Task: estimate the WC result for Cr1 Tl1 (Fd$\bar{3}$m).
Answer: volume 20.1 Å³ per atom

Q: What does PBEsol+D3 give for S2I (C2/m)?
A: The volume is 25.5 Å³ per atom.